Simulation summary

BEEF-vdW predicts that Cd3Pt4Cu in I4/mmm has a volume of 17 A^3/atom.